Computed values

- InGa3AsSb3 (Pm): DFT (PBEsol) shear modulus (Hill average) 26.93 GPa, Young's modulus (Hill average) 68.77 GPa, highest zone-centre vibration of the computed cell 220.9 cm⁻¹, Poisson's ratio (Hill average) 0.277, Vickers hardness (empirical estimate) 4.066 GPa, longitudinal speed of sound in a polycrystal 3.961 km/s
- Mo2Si2C (P63/mmc): PET-OMAD-S (machine-learned potential) shear modulus (Hill average) 43.67 GPa, Young's modulus (Hill average) 121.2 GPa, elastic constant C11 190.3 GPa, elastic constant C12 130.8 GPa, elastic constant C13 175.7 GPa, elastic constant C33 434.3 GPa
- RbLi2F3 (Immm): DFT (PBEsol) shear modulus (Hill average) 17.29 GPa, Young's modulus (Hill average) 46.39 GPa, elastic constant C11 75.99 GPa, elastic constant C12 73.63 GPa, elastic constant C13 15.27 GPa
- MgHfF6 (Fm-3m): PET-MAD-S 1.6+D3(BJ) (machine-learned potential) shear modulus (Hill average) 40.39 GPa, Young's modulus (Hill average) 103.9 GPa, elastic constant C11 206.1 GPa, elastic constant C12 18.26 GPa, elastic constant C44 21.08 GPa, Poisson's ratio (Hill average) 0.286
- Cd6HfO8 (Fm-3m): DFT (PBEsol) shear modulus (Hill average) 43.65 GPa, Young's modulus (Hill average) 117.4 GPa, elastic constant C11 181.2 GPa, elastic constant C12 97.76 GPa, elastic constant C44 45.00 GPa, Poisson's ratio (Hill average) 0.344
- Ni3Pd3In2Sn4 (Imm2): PET-OMat-S (machine-learned potential) shear modulus (Hill average) 38.36 GPa, Young's modulus (Hill average) 102.8 GPa, highest zone-centre vibration of the computed cell 229.1 cm⁻¹, energy of mixing from Ni3InSn2 and Pd3InSn2 in the P6/mmm structure 28.65 meV/atom, Poisson's ratio (Hill average) 0.340, longitudinal speed of sound in a polycrystal 4.288 km/s
- ordered InP0.25Sb0.75 (P-4m2): DFT (PBEsol) shear modulus (Hill average) 21.60 GPa, Young's modulus (Hill average) 56.21 GPa, elastic constant C11 79.47 GPa, elastic constant C12 25.29 GPa, elastic constant C13 37.29 GPa, elastic constant C33 66.24 GPa
- PtPdTe4 (P-3m1): PET-OMat-S (machine-learned potential) shear modulus (Hill average) 26.06 GPa, Young's modulus (Hill average) 67.29 GPa, elastic constant C11 123.8 GPa, elastic constant C12 44.11 GPa, elastic constant C13 34.62 GPa, elastic constant C33 53.95 GPa
- ZnSbAs (P3m1): PET-OMAD-S (machine-learned potential) shear modulus (Hill average) 27.30 GPa, Young's modulus (Hill average) 71.14 GPa, elastic constant C11 94.64 GPa, elastic constant C12 41.42 GPa, elastic constant C13 45.82 GPa, elastic constant C33 85.84 GPa
- K3PbSe3 (C2/m): PET-MAD-S 1.6 (machine-learned potential) shear modulus (Hill average) 7.57 GPa, Young's modulus (Hill average) 19.55 GPa, highest zone-centre vibration of the computed cell 209.2 cm⁻¹, Poisson's ratio (Hill average) 0.291, longitudinal speed of sound in a polycrystal 2.623 km/s, transverse speed of sound in a polycrystal 1.425 km/s
- IrAsS (Pca21): PET-OMAD-S (machine-learned potential) shear modulus (Hill average) 97.73 GPa, Young's modulus (Hill average) 245.5 GPa, Poisson's ratio (Hill average) 0.256, longitudinal speed of sound in a polycrystal 5.381 km/s, transverse speed of sound in a polycrystal 3.082 km/s, elastic Debye temperature 403.8 K
- Cu2P (Fm-3m): PET-OMAD-S (machine-learned potential) shear modulus (Hill average) 48.28 GPa, Young's modulus (Hill average) 128.6 GPa, elastic constant C11 177.0 GPa, elastic constant C12 102.2 GPa, elastic constant C44 57.25 GPa, Poisson's ratio (Hill average) 0.331
- Li2CuRh3S6 (R-3): PET-OMat-S (machine-learned potential) shear modulus (Hill average) 25.95 GPa, Young's modulus (Hill average) 70.74 GPa, highest zone-centre vibration of the computed cell 356.3 cm⁻¹, Poisson's ratio (Hill average) 0.363, longitudinal speed of sound in a polycrystal 4.851 km/s, transverse speed of sound in a polycrystal 2.250 km/s
- CsNCO (R3m): DFT (PBEsol) shear modulus (Hill average) 3.20 GPa, Young's modulus (Hill average) 8.93 GPa, elastic constant C11 17.63 GPa, elastic constant C12 9.43 GPa, elastic constant C13 12.60 GPa
- BaMoO4 (P21/m): PET-OMAD-S (machine-learned potential) shear modulus (Hill average) 13.94 GPa, Young's modulus (Hill average) 37.12 GPa, energy relative to the I41/a structure 51.25 meV/atom, Poisson's ratio (Hill average) 0.331, longitudinal speed of sound in a polycrystal 3.389 km/s, transverse speed of sound in a polycrystal 1.703 km/s
- Nb4B2SnTe (P-6m2): MACE-MPA-0 (machine-learned potential) shear modulus (Hill average) 85.04 GPa, Young's modulus (Hill average) 218.6 GPa, elastic constant C11 246.0 GPa, elastic constant C12 89.43 GPa, elastic constant C13 141.5 GPa, elastic constant C33 333.0 GPa
- ordered Mg0.5Hg0.5Te (P-4m2): PET-OMAD-S (machine-learned potential) shear modulus (Hill average) 8.53 GPa, Young's modulus (Hill average) 23.76 GPa, highest zone-centre vibration of the computed cell 244.9 cm⁻¹, energy of mixing from HgTe and MgTe in the F-43m structure 13.63 meV/atom, Poisson's ratio (Hill average) 0.392, longitudinal speed of sound in a polycrystal 2.859 km/s
- Hg3S2Se (R3m): SevenNet-0 (machine-learned potential) shear modulus (Hill average) 11.48 GPa, Young's modulus (Hill average) 31.78 GPa, elastic constant C11 61.94 GPa, elastic constant C12 40.27 GPa, elastic constant C13 33.57 GPa, elastic constant C33 72.08 GPa
- CuAlBi (P63mc): PET-OMAD-S (machine-learned potential) shear modulus (Hill average) 17.53 GPa, Young's modulus (Hill average) 47.89 GPa, elastic constant C11 94.36 GPa, elastic constant C12 47.44 GPa, elastic constant C13 41.33 GPa, elastic constant C33 87.63 GPa
- BaNi2As2 (P-3m1): PET-OMat-S (machine-learned potential) shear modulus (Hill average) 28.06 GPa, Young's modulus (Hill average) 74.33 GPa, elastic constant C11 105.3 GPa, elastic constant C12 49.80 GPa, elastic constant C13 49.69 GPa, elastic constant C33 128.4 GPa
- Rh3P3I5F (P31m): rVV10 shear modulus (Hill average) 15.87 GPa, Young's modulus (Hill average) 42.00 GPa, elastic constant C11 93.76 GPa, elastic constant C12 35.52 GPa, elastic constant C13 17.41 GPa, elastic constant C33 50.72 GPa
- RbKZnO2 (I4mm): MACE-MPA-0 (machine-learned potential) shear modulus (Hill average) 10.61 GPa, Young's modulus (Hill average) 28.06 GPa, elastic constant C11 34.63 GPa, elastic constant C12 14.34 GPa, elastic constant C13 19.80 GPa, elastic constant C33 77.92 GPa
- ZrZn2Sb (I-4m2): MACE-MPA-0 (machine-learned potential) shear modulus (Hill average) 61.82 GPa, Young's modulus (Hill average) 153.6 GPa, elastic constant C11 163.7 GPa, elastic constant C12 90.35 GPa, elastic constant C13 50.30 GPa, elastic constant C33 186.4 GPa
- Ga2Al2Te3SSe2 (P1): MACE-MPA-0 (machine-learned potential) shear modulus (Hill average) 16.68 GPa, Young's modulus (Hill average) 41.73 GPa, highest zone-centre vibration of the computed cell 421.3 cm⁻¹, energy of mixing from GaAlS2Se and GaAlTe2Se in the Cm structure 16.58 meV/atom, Poisson's ratio (Hill average) 0.251, longitudinal speed of sound in a polycrystal 3.393 km/s